{"formula": "SeTeTi", "case": "nanosheet, on the lattice of MoSeTe", "xc": "DFT (PBE)", "DOS within ~0.2 eV of E_F [states/eV per atom]": 0.765}
{"formula": "tetragonal Pt7Rh", "sg": "#123", "xc": "SCAN", "DOS within ~0.2 eV of E_F [states/eV per atom]": 0.939}
{"formula": "monoclinic Mo2NbTi", "sg": "#12", "xc": "r2SCAN meta-GGA", "DOS within ~0.2 eV of E_F [states/eV per atom]": 1.056, "Fermi velocity averaged over the Fermi surface [10⁵ m/s]": 4.706}
{"formula": "tetragonal N2NbTi", "sg": "#123", "case": "+0.5% uniaxial strain along [110]", "xc": "DFT (PBEsol)", "DOS within ~0.2 eV of E_F [states/eV per atom]": 0.450, "Fermi velocity averaged over the Fermi surface [10⁵ m/s]": 8.130}